| formula | symmetry | theory | remark | formation enthalpy [eV/atom] |
|---|---|---|---|---|
| BGaAlP3 | No. 156 | GGA-PBEsol | - | -0.24 |
| Li2KCs3P2 | No. 6 | r²SCAN | - | -0.48 |
| AlZn2AgS3O | No. 8 | r²SCAN | - | -1.13 |
| AlB2N2P | No. 119 | PET-OMAD-S+D3(BJ) (machine-learned potential) | - | -0.71 |
| Al2InSc2N5 | No. 12 | DFT-LDA | doubtful: it includes the strain energy of another functional's geometry | -1.45 |
| LuKO2 | No. 194 | SevenNet-l3i5 (machine-learned potential) | - | -2.85 |
| YTi2InC | P4/mmm | rev-vdW-DF2 | - | -0.48 |
| Ga3Al2CuO8 | No. 160 | GGA-PBEsol | - | -2.08 |
| Nb2CoIr3 | R-3m | SevenNet-0 (machine-learned potential) | - | -0.36 |
| InMg2 | No. 139 | rev-vdW-DF2 | - | -0.06 |
| In6P3SbAs2 | C2/m | HSE | - | -0.02 |
| La4Ag2O | I4/mmm | HSE | - | -0.94 |